DFT results

When a (31-2) slab of V₄NiS₈ (C2/m) (top layer S, then S and 2 V) is calculated with r²SCAN, the work function is 5.55 eV.
When a (11-20) slab of Fe₆Ge₂Si (P-62m) (top layer Fe, then 2 Fe) is calculated with r²SCAN, the work function is 4.27 eV.
We ran r²SCAN on a (0001) slab of Ga₂Au₂ZrSc (P-6m2) (top layer Sc, then Au) and found that its work function is 2.57 eV.
We ran r²SCAN on a (100) slab of AuRhLa₂ (Amm2) (top layer LaAu, then LaRh) and found that its work function is 3.17 eV.
We ran r²SCAN on a (10-11) slab of PtMg₃ (P6₃/mmc) (top layer Mg, then 2 Mg) and found that its work function is 3.40 eV.
When a (110) slab of Hg₂Mg (I4/mmm) (top layer Hg2Mg, then Hg2Mg) is calculated with r²SCAN, the work function is 3.95 eV.
When a (010) slab of Ag₃Sb (Pmmn) (top layer AgSb, then 2 Ag) is calculated with r²SCAN, the work function is 4.65 eV.
When a (101) slab of SnFe₇N₂ (P4/mmm) (top layer half a layer of FeSn, then Fe₂N) is calculated with r²SCAN, the work function is 4.29 eV.
We ran r²SCAN on the (100) surface of antiperovskite Ti3InC (Pm-3m) (ending in Ti2C over TiIn) and found that its work function is 4.19 eV.
When a (103) slab of Co₂ErB₂ (I4/mmm) (top layer Co, then B) is calculated with r²SCAN, the work function is 3.97 eV.
We ran r²SCAN on a (001) slab of Ga₃Rh (P4₂/mnm) (top layer 0.5 Ga (out of 2 Ga), then RhGa) and found that its work function is 4.10 eV.
We ran r²SCAN on a (20-1) slab of Ti₄PtS₈ (C2/m) (top layer half a layer of Pt, then 3 S) and found that its work function is 5.57 eV.
When a (100) slab of RhZrP (Pnma) (top layer Zr, then Rh) is calculated with r²SCAN, the work function is 3.01 eV.
We ran r²SCAN on a (111) slab of A15 SnMo₃ (top layer half a layer of Sn, then 3 Mo) and found that its work function is 4.22 eV.
We ran r²SCAN on a (100) slab of Cr₂LaSi₂C (P4/mmm) (top layer LaCrC, then CrSi₂) and found that its work function is 2.99 eV.
We ran r²SCAN on a (110) slab of rock salt scandium arsenide (Fm-3m) (top layer half a layer of ScAs, then ScAs) and found that its work function is 4.36 eV.
When a (111) slab of RuFe₄Nb (F-43m) (top layer Nb, then Fe) is calculated with r²SCAN, the work function is 4.18 eV.
We ran r²SCAN on the (10-10) surface of LaCo4B (P6/mmm) (ending in half a plane of La2Co2 over CoB) and found that its work function is 2.63 eV.
We ran r²SCAN on the (01-12) surface of Y2Co3Ni (R-3m) (ending in Y over CoNi) and found that its work function is 2.74 eV.
When a (0001) slab of GaCuPd₂Sc₄ (R-3m) (top layer Cu, then Sc) is calculated with r²SCAN, the work function is 3.44 eV.
When a (10-11) slab of hafnium indium carbide MAX phase (top layer In, then Hf and C) is calculated with r²SCAN, the work function is 3.91 eV.
When the (0001) surface of Sr6Ga5N (R-3c) (ending in half a plane of Sr over Ga) is calculated with r²SCAN, the work function is 2.50 eV.
We ran r²SCAN on a (100) slab of RhMnZrHf (P4mm) (top layer half a layer of HfZr, then MnRh) and found that its work function is 3.44 eV.
When a (101) slab of Au₂Sc (I4/mmm) (top layer Au, then Au) is calculated with r²SCAN, the work function is 4.43 eV.